Calculations on Zn5SSe4 (space group R3m) (+0.5% biaxial strain in the (0001) plane) with GGA-PBEsol yield a cell volume per atom of 21.8 Å³/atom.